Compound  Space group  System  Theory  Remark  Base-10 logarithm of the mass-action constant for pair formation at 100 °C (dilute solution, concentrations per host atom)  Base-10 logarithm of the mass-action constant for pair formation at 400 °C (dilute solution, concentrations per host atom)
Cu  Fm-3m, cubic  substitutional-interstitial Ni-O pair (Ni on the Cu site), 108-atom host supercell  DFT (r2SCAN)  not checked against measurements; only an order of magnitude, with no vibrational entropy  2.0  1.4